DFT results

amorphous SiO2 film surface with an areal OH density of 4.1/nm², reaction O-H* + TiCl4 → O-TiCl3* + HCl at a full inhibitor layer of bis(dimethylamino)dimethylsilane (bound by SiMe2(NMe2)2 + H* → SiC4H12N* + C2H7N; 2.1 per nm²), 1.45 nm² cell by r2SCAN+rVV10 (remark: one patch of a glass that a learned potential made; the slab has a lower form) → atoms-in-molecules (AIM) charge of the reacting O atom at the transition state -1.44 e, atoms-in-molecules (AIM) charge of the reacting H atom at the transition state 0.47 e, atoms-in-molecules (AIM) charge of the reacting Ti atom at the transition state 2.13 e, atoms-in-molecules (AIM) charge of the reacting Cl atom at the transition state -0.51 e